1. Ge1 Se1 Sn2 Te2 (P3m1): PET-OMAD-S (machine-learned potential) lowest zone-centre optic mode frequency (negative when imaginary) 42.82 cm⁻¹
2. S3 Se1 W2 (P2/m), free-standing 2D crystal, 4L: rev-vdW-DF2 VBM depth below vacuum 5.03 eV
3. K3Sb (P63/mmc), (0001) surface, 10.7 Å film: PBEsol VBM depth below vacuum 2.39 eV [measured: K3Sb (phase not stated): ionisation energy 2.6 eV (film, photoelectric threshold energy, photoemission threshold)]
4. Cd3 S4 Zn1 (P-43m), neutral Zn vacancy defect, 32 atoms per supercell: PBE mean outward displacement of first-shell atoms from the defect site 0.020 Å, largest host-atom relaxation distance 0.051 Å
5. TaNbCN (R3m), Zr substituting for Nb, 1 in 7: MACE-MPA-0 (machine-learned potential) energy of substitution -1.43 eV
6. Al1 B4 In1 N6 (Cm): PBE mean separation ⟨d⟩ between aluminum and its 4 closest neighbors 1.928 Å, mean separation ⟨d⟩ between indium and its 4 closest neighbors 2.123 Å
7. Hf3 O12 Zn4 Zr1 (R3): SevenNet-l3i5 (machine-learned potential) V/N 12.0 Å³/atom
8. Al3 Ir2 Mn3 (P-6m2): PBEsol (remark: doubtful: the average over energy may be far from the value at the Fermi level itself, and can even change the other way) spin polarisation of the electronic states near the Fermi level -15.53 %